Simulation summary

crystal  system  method  remark  result
amorphous InGaZnO4  Zn atom (bonded to 4 O; to 5 O without the defect; 2.33 Å from the defect) at an O vacancy holding one H (charge +1; as H on metal; the missing O was bonded to 1 In and 2 Zn; nearest metals Zn at 2.0 Å, In at 2.1 Å, Zn at 2.3 Å, Ga at 2.8 Å and Ga at 3.0 Å)  HSE06 on r2SCAN geometries  such values missed their lab check; a learned potential made the glass  ⁶⁷Zn quadrupole coupling constant (C_Q) -16.4 MHz
a-In–Ga–Zn–O with cation ratio In:Ga:Zn = 1:1:2  Zn atom (bonded to 4 O; 2.35 Å from the defect) at an O vacancy holding one H (charge -1; as H on metal; the missing O was bonded to 1 In, 1 Ga and 2 Zn; nearest metals In at 1.7 Å, In at 2.1 Å, Zn at 2.2 Å, Ga at 2.7 Å and Zn at 3.2 Å)  r²SCAN  such values missed their lab check; a learned potential made the glass; metals trap two of the electrons, and in HSE06 such forms are almost never as stable as charge +1; includes a lasting rearrangement of the glass  ⁶⁷Zn quadrupole coupling constant (C_Q) 29.9 MHz; quadrupolar asymmetry 0.55
a-In–Ga–Zn–O with cation ratio In:Ga:Zn = 1:1:4  Zn atom (bonded to 4 O at 1.90 to 2.04 Å) (the lower in coupling of 2 such), quenched sample no. 1, free of defects  r²SCAN  such values missed their lab check; a learned potential made the glass  ⁶⁷Zn quadrupole coupling constant (C_Q) -18.2 MHz; quadrupolar asymmetry 0.87
amorphous In-Ga-Zn oxide (In:Ga:Zn = 2:1:1)  Zn atom (bonded to 5 O; 2.59 Å from the defect) at interstitial H (charge -1; as a hydroxyl; nearest metals Ga at 2.4 Å, Zn at 2.6 Å, Ga at 2.6 Å, Ga at 2.6 Å and In at 2.9 Å)  HSE06 on r2SCAN geometries  such values missed their lab check; a learned potential made the glass; the structure isn't a minimum in HSE06; metals trap two of the electrons, and in HSE06 such forms are almost never as stable as charge +1; includes a lasting rearrangement of the glass  ⁶⁷Zn quadrupole coupling constant (C_Q) -26.9 MHz
a-In–Ga–Zn–O with cation ratio In:Ga:Zn = 2:2:1  Zn atom (bonded to 4 O at 1.93 to 2.15 Å), quenched sample no. 7, free of defects  HSE06 on r2SCAN geometries  such values missed their lab check; a learned potential made the glass  ⁶⁷Zn quadrupole coupling constant (C_Q) 23.7 MHz
amorphous Ga-Zn oxide (Ga:Zn = 1:5)  Zn atom (bonded to 4 O at 1.94 to 2.00 Å), defect-free, quenched sample 1  HSE06 on r2SCAN geometries  such values missed their lab check; a learned potential made the glass  ⁶⁷Zn quadrupole coupling constant (C_Q) -11.1 MHz
a-In–Ga–Zn–O with cation ratio In:Ga:Zn = 5:1:3  Zn atom (bonded to 4 O; 3.02 Å from the defect) at interstitial H (charge -1; as a hydroxyl; nearest metals Ga at 2.4 Å, Ga at 2.5 Å, In at 2.6 Å, Zn at 3.0 Å and In at 3.1 Å)  r²SCAN  such values missed their lab check; a learned potential made the glass; it may ionize in a larger cell; metals trap two of the electrons, and in HSE06 such forms are almost never as stable as charge +1; includes a lasting rearrangement of the glass  ⁶⁷Zn quadrupole coupling constant (C_Q) 34.0 MHz; quadrupolar asymmetry 0.63
a-In–Ga–Zn–O with cation ratio In:Ga:Zn = 2:1:2  Zn atom (bonded to 4 O at 1.89 to 2.13 Å), quenched sample no. 1, free of defects  r2SCAN with semicore states  such values missed their lab check; a learned potential made the glass  ⁶⁷Zn quadrupole coupling constant (C_Q) 28.2 MHz
amorphous Ga-Zn oxide (Ga:Zn = 1:1)  Zn atom (bonded to 4 O; 2.97 Å from the defect) at interstitial H (charge -1; as a hydroxyl; nearest metals Ga at 2.3 Å, Zn at 2.5 Å, Zn at 2.8 Å, Zn at 2.9 Å and Zn at 3.0 Å)  LAK on r2SCAN geometries  such values missed their lab check; a learned potential made the glass; metals trap two of the electrons, and in HSE06 such forms are almost never as stable as charge +1; includes a lasting rearrangement of the glass  ⁶⁷Zn quadrupole coupling constant (C_Q) 18.3 MHz
amorphous In-Zn-O with In:Zn = 1:1  Zn atom (bonded to 4 O; 3.67 Å from the defect) at an O vacancy (charge +2; the missing O was bonded to 4 In; nearest metals In at 2.3 Å, In at 2.3 Å, In at 2.3 Å, In at 2.5 Å and In at 3.3 Å)  r²SCAN  such values missed their lab check; a learned potential made the glass; the structure isn't a minimum in HSE06; includes a lasting rearrangement of the glass; the sign means little, as η is near 1  ⁶⁷Zn quadrupole coupling constant (C_Q) 12.1 MHz; quadrupolar asymmetry 0.96
amorphous Ga-Zn-O with Ga:Zn = 1:2  Zn atom (bonded to 4 O; 2.87 Å from the defect) at an O vacancy (charge +2; the missing O was bonded to 4 Zn; nearest metals Zn at 2.1 Å, Zn at 2.4 Å, Zn at 2.5 Å, Zn at 2.9 Å and Ga at 3.0 Å)  LAK on r2SCAN geometries  such values missed their lab check; a learned potential made the glass; includes a lasting rearrangement of the glass  ⁶⁷Zn quadrupole coupling constant (C_Q) 21.4 MHz
amorphous In-Zn-O with In:Zn = 1:3  Zn atom (neighbours O at 1.83, 1.84 and 2.00 Å; nearest metal Zn at 2.94 Å; 2.37 Å from the defect) at an O vacancy (charge +2; the missing O was bonded to 4 Zn; nearest metals Zn at 2.4 Å, Zn at 2.5 Å, Zn at 2.6 Å, Zn at 2.6 Å and Zn at 3.3 Å)  LAK on r2SCAN geometries  such values missed their lab check; a learned potential made the glass; includes a lasting rearrangement of the glass  ⁶⁷Zn quadrupole coupling constant (C_Q) 53.3 MHz; quadrupolar asymmetry 0.65
amorphous Ga-Zn oxide (Ga:Zn = 2:1)  Zn atom (bonded to 3 O; 3.64 Å from the defect) at interstitial H (charge -1; as H on metal; nearest metals Ga at 1.7 Å, Ga at 1.8 Å, Ga at 3.2 Å, Ga at 3.3 Å and Ga at 3.6 Å)  r²SCAN  such values missed their lab check; a learned potential made the glass; usually not the lowest form at this charge; includes a lasting rearrangement of the glass  ⁶⁷Zn quadrupole coupling constant (C_Q) 56.3 MHz; quadrupolar asymmetry 0.07
a-In–Ga–Zn–O with cation ratio In:Ga:Zn = 1:3:2  Zn atom (bonded to 4 O; to 5 O without the defect; 2.65 Å from the defect) at an O vacancy holding two H (charge +2; as one H on metal and a hydroxyl; the missing O was bonded to 2 In, 1 Ga and 1 Zn; nearest metals Ga at 1.7 Å, In at 2.2 Å, Zn at 2.6 Å, In at 2.7 Å and Ga at 3.7 Å)  HSE06 on r2SCAN geometries  such values missed their lab check; a learned potential made the glass  ⁶⁷Zn quadrupole coupling constant (C_Q) 27.3 MHz
a-In–Ga–Zn–O with cation ratio In:Ga:Zn = 1:2:1  Zn atom (bonded to 4 O; 3.97 Å from the defect) at interstitial H (charge -1; as H on metal; nearest metals Zn at 1.7 Å, In at 2.0 Å, In at 2.6 Å, Zn at 3.0 Å and Ga at 3.1 Å)  r²SCAN  such values missed their lab check; a learned potential made the glass; usually not the lowest form at this charge; the sign means little, as η is near 1  ⁶⁷Zn quadrupole coupling constant (C_Q) 18.2 MHz; quadrupolar asymmetry 0.93
amorphous In-Zn oxide (In:Zn = 1:5)  Zn atom (bonded to 4 O at 1.89 to 2.31 Å), defect-free, quenched sample 2  r²SCAN  such values missed their lab check; a learned potential made the glass; the sign means little, as η is near 1  ⁶⁷Zn quadrupole coupling constant (C_Q) 35.6 MHz; quadrupolar asymmetry 0.93
a-In–Ga–Zn–O with cation ratio In:Ga:Zn = 3:1:2  Zn atom (bonded to 4 O at 1.92 to 2.14 Å), quenched sample no. 5, free of defects  r²SCAN  such values missed their lab check; a learned potential made the glass  ⁶⁷Zn quadrupole coupling constant (C_Q) 26.8 MHz; quadrupolar asymmetry 0.42
amorphous In-Zn-O with In:Zn = 5:1  Zn atom (bonded to 4 O; 3.66 Å from the defect) at an O vacancy holding two H (charge 0; as two H on metals; the missing O was bonded to 4 In and 1 Zn; nearest metals Zn at 1.7 Å, In at 2.4 Å, In at 2.6 Å, In at 2.7 Å and In at 2.7 Å)  HSE06 on r2SCAN geometries  such values missed their lab check; a learned potential made the glass  ⁶⁷Zn quadrupole coupling constant (C_Q) 19.7 MHz
a-In–Ga–Zn–O with cation ratio In:Ga:Zn = 1:3:6  Zn atom (bonded to 4 O at 1.91 to 2.02 Å), quenched sample no. 2, free of defects  HSE06 on r2SCAN geometries  such values missed their lab check; a learned potential made the glass  ⁶⁷Zn quadrupole coupling constant (C_Q) -20.5 MHz
amorphous In-Zn-O with In:Zn = 1:2  Zn atom (bonded to 4 O; 3.54 Å from the defect) at an O vacancy holding two H (charge +2; as one H on metal and a hydroxyl; the missing O was bonded to 2 In and 2 Zn; nearest metals Zn at 1.9 Å, In at 2.0 Å, In at 2.3 Å, Zn at 3.0 Å and Zn at 3.5 Å)  HSE06 on r2SCAN geometries  such values missed their lab check; a learned potential made the glass  ⁶⁷Zn quadrupole coupling constant (C_Q) -12.9 MHz
amorphous In-Ga-Zn oxide (In:Ga:Zn = 4:2:3)  Zn atom (bonded to 4 O at 1.90 to 2.00 Å), defect-free, quenched sample 1  LAK on r2SCAN geometries  such values missed their lab check; a learned potential made the glass  ⁶⁷Zn quadrupole coupling constant (C_Q) 26.2 MHz